{"formula": "AlN", "sg": "P6_3mc, No. 186", "case": "periodically ordered alloy containing 1 Si_Al per 8 Al lattice sites, wurtzite phase, neutral Al7SiN8 cell with P3m1 symmetry, sheared on the (10-10) plane in the [-12-10] direction, all other stresses relaxed to zero", "xc": "RPBE", "remark": "not checked against measurements; earlier instabilities weren't tested", "ideal shear strength (first maximum of the true stress) [GPa]": 16.7, "engineering shear strain at peak shear stress [%]": 24.5, "relative change in theoretical shear strength compared with the undoped material [%]": -6.9}
{"formula": "Si", "sg": "Fd-3m, No. 227", "case": "periodically ordered alloy containing 1 Ge_Si per 16 Si lattice sites, electrically neutral F-43m cell of Si15Ge, shear loading along [11-2] on (111), fully relaxed apart from the imposed shear", "xc": "PBEsol", "remark": "not checked against measurements; earlier instabilities weren't tested", "ideal shear strength (first maximum of the true stress) [GPa]": 6.56, "engineering shear strain at peak shear stress [%]": 28, "relative change in theoretical shear strength compared with the undoped material [%]": -2.0}